Calculated properties

Formula, System, Functional, Remark, Result
amorphous Ga-Zn mixed oxide with a molar Ga-to-Zn ratio of 2:1, "O atom (bonded to 2 Ga and 1 Zn at 1.87 to 1.96 Å), melt-quench model no. 6, without defects", HSE06 on r2SCAN geometries, such values missed their lab check; a learned potential made the glass, ¹⁷O C_Q 5.48 MHz
a-In–Ga–Zn–O with cation ratio In:Ga:Zn = 1:4:1, "O atom (bonded to 1 In and 2 Ga; 2.96 Å from the defect) at an O vacancy holding two H (charge +2; as one H on metal and a hydroxyl; the missing O was bonded to 3 Ga; nearest metals Ga at 1.5 Å, Zn at 2.9 Å, Ga at 3.0 Å, Ga at 3.0 Å and Ga at 3.0 Å)", r2SCAN meta-GGA, such values missed their lab check; a learned potential made the glass; includes a lasting rearrangement of the glass, ¹⁷O C_Q 3.41 MHz; electric field gradient asymmetry parameter 0.73
amorphous In-Ga mixed oxide with a molar In-to-Ga ratio of 1:1, "O atom (bonded to 3 In at 2.02 to 2.22 Å), melt-quench model no. 5, without defects", HSE06 on r2SCAN geometries, such values missed their lab check; a learned potential made the glass, ¹⁷O C_Q 3.53 MHz
amorphous In-Zn oxide (In:Zn = 2:1), "O atom (bonded to 4 In at 2.07 to 2.25 Å), defect-free, quenched sample 4", HSE06 on r2SCAN geometries, such values missed their lab check; a learned potential made the glass, ¹⁷O C_Q 0.50 MHz
amorphous form of Ga₂O₃, "O atom (bonded to 3 Ga; 3.66 Å from the defect) at interstitial H (charge -1; as a hydroxyl; nearest metals Ga at 2.5 Å, Ga at 2.5 Å, Ga at 2.7 Å, Ga at 3.2 Å and Ga at 3.2 Å)", r2SCAN meta-GGA, such values missed their lab check; a learned potential made the glass; metals trap two of the electrons, ¹⁷O C_Q 3.87 MHz; electric field gradient asymmetry parameter 0.58
a-In–Ga–Zn–O with cation ratio In:Ga:Zn = 2:1:3, "O atom (neighbours Zn at 2.03 Å (which has 4 O), In at 2.10 Å (5 O), Zn at 2.17 Å (5 O), In at 2.17 Å (6 O); 3.36 Å from the defect) at an O vacancy (charge 0; the missing O was bonded to 2 In and 2 Zn; nearest metals Zn at 1.4 Å, In at 1.8 Å, Zn at 1.9 Å, In at 2.5 Å and In at 3.5 Å)", LAK on r2SCAN geometries, such values missed their lab check; a learned potential made the glass, ¹⁷O C_Q 1.79 MHz; electric field gradient asymmetry parameter 0.54
a-In–Ga–Zn–O with cation ratio In:Ga:Zn = 2:3:1, "O atom (bonded to 2 In and 1 Zn; 2.99 Å from the defect) at interstitial H (charge +1; as a hydroxyl; nearest metals Ga at 2.3 Å, Zn at 2.5 Å, In at 2.6 Å, Ga at 3.0 Å and In at 3.2 Å)", LAK on r2SCAN geometries, such values missed their lab check; a learned potential made the glass, ¹⁷O C_Q 4.20 MHz
amorphous In-Ga mixed oxide with a molar In-to-Ga ratio of 1:5, "O atom (bonded to 3 Ga; 2.79 Å from the defect) at an O vacancy (charge +2; the missing O was bonded to 3 Ga; nearest metals Ga at 2.1 Å, Ga at 2.5 Å, Ga at 2.8 Å, Ga at 3.1 Å and Ga at 3.2 Å)", HSE06 on r2SCAN geometries, such values missed their lab check; a learned potential made the glass, ¹⁷O C_Q 5.70 MHz
amorphous Ga-Zn mixed oxide with a molar Ga-to-Zn ratio of 1:2, "O atom (bonded to 2 Ga and 2 Zn; 3.55 Å from the defect) at an O vacancy (charge 0; the missing O was bonded to 4 Zn; nearest metals Zn at 1.4 Å, Zn at 1.4 Å, Zn at 1.7 Å, Zn at 3.1 Å and Zn at 3.4 Å)", LAK on r2SCAN geometries, such values missed their lab check; a learned potential made the glass, ¹⁷O C_Q -3.48 MHz
amorphous In-Ga mixed oxide with a molar In-to-Ga ratio of 2:1, "O atom (bonded to 3 In and 1 Ga at 2.03 to 2.18 Å), melt-quench model no. 6, without defects", HSE06 on r2SCAN geometries, such values missed their lab check; a learned potential made the glass, ¹⁷O C_Q 3.32 MHz
a-In–Ga–Zn–O with cation ratio In:Ga:Zn = 3:1:1, "O atom (bonded to 3 In; 2.73 Å from the defect) at an O vacancy with one H 4.0 Å away (charge -1; as H on metal; the missing O was bonded to 2 In and 2 Zn; the metals nearest to the vacant site are Ga at 1.6 Å, In at 1.6 Å, Zn at 2.1 Å, Ga at 3.2 Å and Zn at 3.4 Å)", LAK on r2SCAN geometries, "such values missed their lab check; a learned potential made the glass; it may ionize in a larger cell; metals trap two of the electrons, and in HSE06 such forms are almost never as stable as charge +1", ¹⁷O C_Q 5.61 MHz
amorphous In-Ga oxide (In:Ga = 1:2), "O atom (bonded to 1 In and 3 Ga; to 3 Ga without the defect; 3.61 Å from the defect) at an O vacancy holding two H (charge +2; as one H on metal and a hydroxyl; the missing O was bonded to 2 In and 1 Ga; nearest metals Ga at 1.9 Å, In at 2.3 Å, In at 2.4 Å, In at 3.4 Å and Ga at 3.5 Å)", r2SCAN meta-GGA, such values missed their lab check; a learned potential made the glass; includes a lasting rearrangement of the glass, ¹⁷O C_Q -5.42 MHz; electric field gradient asymmetry parameter 0.70
amorphous In-Zn mixed oxide with a molar In-to-Zn ratio of 1:1, "O atom (bonded to 2 In and 2 Zn; 3.09 Å from the defect) at an O vacancy holding one H (charge -1; as H on metal; the missing O was bonded to 1 In and 2 Zn; nearest metals Zn at 1.7 Å, Zn at 1.9 Å, In at 2.1 Å, Zn at 3.3 Å and Zn at 3.5 Å)", r2SCAN meta-GGA, "such values missed their lab check; a learned potential made the glass; it may ionize in a larger cell; metals trap two of the electrons, and in HSE06 such forms are almost never as stable as charge +1", ¹⁷O C_Q -0.88 MHz; electric field gradient asymmetry parameter 0.38
amorphous In-Zn mixed oxide with a molar In-to-Zn ratio of 1:2, "O atom (bonded to 4 Zn; 2.68 Å from the defect) at an O vacancy holding one H (charge +1; as H on metal; the missing O was bonded to 1 In and 3 Zn; nearest metals Zn at 1.7 Å, In at 1.9 Å, Zn at 2.2 Å, Zn at 2.7 Å and In at 3.3 Å)", r2SCAN meta-GGA, such values missed their lab check; a learned potential made the glass, ¹⁷O C_Q 1.87 MHz; electric field gradient asymmetry parameter 0.63
amorphous Ga-Zn oxide (Ga:Zn = 5:1), "O atom (bonded to 3 Ga; 2.82 Å from the defect) at an O vacancy with one H 3.9 Å away (charge -1; as H on metal; the missing O was bonded to 2 Ga and 2 Zn; the metals nearest to the vacant site are Ga at 1.4 Å, Ga at 1.7 Å, Ga at 2.1 Å, Ga at 3.0 Å and Ga at 3.6 Å)", LAK on r2SCAN geometries, such values missed their lab check; a learned potential made the glass; metals trap two of the electrons, ¹⁷O C_Q 6.04 MHz
a-In–Ga–Zn–O with cation ratio In:Ga:Zn = 1:2:1, "O atom (bonded to 2 Ga and 1 Zn; 3.36 Å from the defect) at an O vacancy (charge +2; the missing O was bonded to 1 In, 1 Ga and 1 Zn; nearest metals Zn at 2.5 Å, In at 2.8 Å, Ga at 2.9 Å, Ga at 3.2 Å and Zn at 3.3 Å)", LAK on r2SCAN geometries, such values missed their lab check; a learned potential made the glass, ¹⁷O C_Q 4.08 MHz
a-In–Ga–Zn–O with cation ratio In:Ga:Zn = 2:1:1, "O atom (bonded to 1 In, 1 Ga and 2 Zn; 3.04 Å from the defect) at an O vacancy holding one H (charge -1; as H on metal; the missing O was bonded to 3 In and 1 Zn; nearest metals In at 1.8 Å, In at 2.1 Å, Zn at 2.2 Å, In at 2.3 Å and Ga at 3.2 Å)", r2SCAN meta-GGA, "such values missed their lab check; a learned potential made the glass; it may ionize in a larger cell; metals trap two of the electrons, and in HSE06 such forms are almost never as stable as charge +1", ¹⁷O C_Q 3.94 MHz; electric field gradient asymmetry parameter 0.35
amorphous In-Zn mixed oxide with a molar In-to-Zn ratio of 1:5, "O atom (bonded to 1 In and 2 Zn; to 1 In and 3 Zn without the defect; 1.69 Å from the defect) at interstitial H (charge -1; as a hydroxyl; nearest metals Zn at 2.4 Å, Zn at 2.4 Å, In at 2.6 Å, Zn at 2.7 Å and In at 2.9 Å)", HSE06 on r2SCAN geometries, "such values missed their lab check; a learned potential made the glass; it may ionize in a larger cell; metals trap two of the electrons, and in HSE06 such forms are almost never as stable as charge +1", ¹⁷O C_Q -3.40 MHz
amorphous In-Zn mixed oxide with a molar In-to-Zn ratio of 1:3, "O atom (bonded to 1 In and 3 Zn; 2.35 Å from the defect) at an O vacancy with one H 2.1 Å away (charge -1; as H on metal; the missing O was bonded to 2 In and 2 Zn; the metals nearest to the vacant site are Zn at 1.7 Å, In at 2.0 Å, Zn at 2.3 Å, In at 2.6 Å and Zn at 2.6 Å)", LAK on r2SCAN geometries, "such values missed their lab check; a learned potential made the glass; it may ionize in a larger cell; metals trap two of the electrons, and in HSE06 such forms are almost never as stable as charge +1", ¹⁷O C_Q 2.23 MHz
amorphous In-Ga mixed oxide with a molar In-to-Ga ratio of 3:1, "O atom (of a hydroxyl; neighbours Ga at 2.05 Å (which has 6 O), In at 2.15 Å (6 O); H at 0.973 Å; 0.97 Å from the defect) at interstitial H (charge +1; as a hydroxyl; nearest metals Ga at 2.2 Å, In at 2.6 Å, In at 3.0 Å, Ga at 3.1 Å and In at 3.2 Å)", HSE06 on r2SCAN geometries, "such values missed their lab check; a learned potential made the glass; the sign means little, as η is near 1", ¹⁷O C_Q 6.09 MHz; electric field gradient asymmetry parameter 0.88
amorphous Ga-Zn mixed oxide with a molar Ga-to-Zn ratio of 1:1, "O atom (bonded to 1 Ga and 2 Zn at 1.84 to 2.01 Å), melt-quench model no. 6, without defects", r2SCAN meta-GGA, such values missed their lab check; a learned potential made the glass, ¹⁷O C_Q 2.51 MHz; electric field gradient asymmetry parameter 0.77
a-In–Ga–Zn–O with cation ratio In:Ga:Zn = 1:1:2, "O atom (bonded to 3 In and 1 Zn at 1.96 to 2.25 Å), melt-quench model no. 8, without defects", HSE06 on r2SCAN geometries, "such values missed their lab check; a learned potential made the glass; the sign means little, as η is near 1", ¹⁷O C_Q -1.43 MHz
amorphous In-Ga-Zn oxide (In:Ga:Zn = 5:1:6), "O atom (bonded to 4 Zn; 3.97 Å from the defect) at an O vacancy with one H 2.7 Å away (charge -1; as H on metal; the missing O was bonded to 2 In and 2 Zn; the metals nearest to the vacant site are In at 1.7 Å, Zn at 1.9 Å, In at 2.0 Å, Zn at 2.7 Å and Ga at 3.6 Å)", HSE06 on r2SCAN geometries, "such values missed their lab check; a learned potential made the glass; it may ionize in a larger cell; metals trap two of the electrons, and in HSE06 such forms are almost never as stable as charge +1", ¹⁷O C_Q 2.47 MHz
a-In–Ga–Zn–O with cation ratio In:Ga:Zn = 2:1:2, "O atom (neighbours Zn at 2.05 Å (which has 4 O), In at 2.08 Å (4 O), In at 2.10 Å (6 O), In at 2.17 Å (5 O); 2.25 Å from the defect) at an O vacancy (charge +2; the missing O was bonded to 1 In and 3 Zn; nearest metals Zn at 1.9 Å, Zn at 2.4 Å, Zn at 2.4 Å, In at 2.6 Å and Zn at 3.1 Å)", HSE06 on r2SCAN geometries, such values missed their lab check; a learned potential made the glass, ¹⁷O C_Q 2.28 MHz; electric field gradient asymmetry parameter 0.84